Computed values

r²SCAN with HSE06 band edges run on delafossite AgRhO2 in R-3m, O vacancy defect, at the defect's most favorable μ limit (remark: further charges may be stable) finished: formation energy at the VBM for charge state 0 = 1.41 eV
r²SCAN+rVV10 with HSE06 band edges run on Rb3Pr3P4S16 in P-1, Cl on the S site, most favourable growth environment for this defect, position 2i, (x, y, z) = (0.27, 0.08, 0.7) finished: formation energy at the VBM for charge state +1 = -0.33 eV, formation energy at the VBM for charge state 0 = 1.23 eV, formation energy at the VBM for charge state -1 = 2.87 eV
r²SCAN+rVV10 with HSE06 band edges run on Ga2TeSe4 in I4/m, P on the Se site, at the defect's most favorable μ limit finished: formation energy at the VBM for charge state +1 = 1.54 eV, formation energy at the VBM for charge state 0 = 1.62 eV, formation energy at the VBM for charge state -1 = 2.02 eV
r²SCAN+rVV10 with HSE06 band edges run on Ag2CdSnSe3S in Cm, F on the S site, at the defect's most favorable μ limit finished: formation energy at the VBM for charge state +1 = 0.73 eV, formation energy at the VBM for charge state -1 = 2.09 eV
r²SCAN+rVV10 with HSE06 band edges run on ordered Mg0.25Cd0.25Zn0.5Se in I-42m, Cd-on-Zn antisite defect, at the defect's most favorable μ limit finished: formation energy at the VBM for charge state 0 = -0.01 eV
r²SCAN with HSE06 band edges run on ZnGaAlO4 in Imma, Zn vacancy defect, at the defect's most favorable μ limit finished: formation energy at the VBM for charge state +4 = 1.96 eV, formation energy at the VBM for charge state +2 = 2.66 eV, formation energy at the VBM for charge state -1 = 5.87 eV, formation energy at the VBM for charge state -2 = 8.10 eV
r²SCAN+rVV10 with HSE06 band edges run on As2Se2S in C2/m, S-on-Se antisite defect, most favourable growth environment for this defect, position 4i, (x, y, z) = (0.27, 0, 0.33) finished: formation energy at the VBM for charge state +2 = 0.70 eV, formation energy at the VBM for charge state 0 = 0.10 eV, formation energy at the VBM for charge state -1 = 1.22 eV, formation energy at the VBM for charge state -2 = 1.62 eV
r²SCAN with HSE06 band edges run on Zn2GaPN4 in I-4, N vacancy, in equilibrium with the phases into which the crystal would decompose (remark: further charges may be stable) finished: formation energy at the VBM for charge state +3 = -0.74 eV, formation energy at the VBM for charge state +2 = -0.17 eV, formation energy at the VBM for charge state +1 = 0.36 eV, formation energy at the VBM for charge state 0 = 2.82 eV, formation energy at the VBM for charge state -1 = 5.91 eV, formation energy at the VBM for charge state -2 = 10.33 eV
r²SCAN with HSE06 band edges run on SrAg2SiS4 in I222, S vacancy defect, at the defect's most favorable μ limit (remark: further charges may be stable) finished: formation energy at the VBM for charge state 0 = 1.62 eV
r²SCAN+rVV10 with HSE06 band edges run on ordered Ba1.5Sr1.5SbN in P63/mmc, Sr vacancy defect, at the defect's most favorable μ limit (remark: further charges may be stable) finished: formation energy at the VBM for charge state 0 = 2.80 eV, formation energy at the VBM for charge state -1 = 2.81 eV, formation energy at the VBM for charge state -2 = 2.83 eV
r²SCAN with HSE06 band edges run on tetragonal BaTiO3, Mo on the Ba site, at the defect's most favorable μ limit (remark: further charges may be stable; By its imaginary polar vibration the perfect crystal would distort at 0 K, and these numbers are for the undistorted form) finished: formation energy at the VBM for charge state +4 = -6.86 eV, formation energy at the VBM for charge state +3 = -4.97 eV, formation energy at the VBM for charge state +2 = -2.98 eV
r²SCAN+rVV10 with HSE06 band edges run on Bi2Se3 in C2/m, Bi-on-Se antisite defect, most favourable growth environment for this defect, position 4i, (x, y, z) = (0.43, 0, 0.14) finished: formation energy at the VBM for charge state +1 = 0.23 eV, formation energy at the VBM for charge state 0 = 1.07 eV